ωB97M-V//r²SCAN+rVV10 gives the reaction O-H* + SiMe3(NMe2) → O-SiMe3* + HNMe2 (first ligand exchange) on Si(100)-2×1 covered by OH and H (one each per dimer), same-side OH arrangement along the dimer row (periodic surface cell, 1.18 nm²) (remark: not checked against measurements) a pre-reaction adsorption energy, negative when bound of -0.79 eV, a reaction energy after desorption of the gaseous product, relative to the separated reactants of -0.99 eV, a pre-desorption reaction energy, from separated reactants to adsorbed products of -1.32 eV and a product desorption energy of 0.34 eV.